Calculated properties

1. Tl2CaFeF6 (space group I4/mmm): DFT-HSE06 sizes of the largest moments within atomic spheres (Fe) 3.46 μB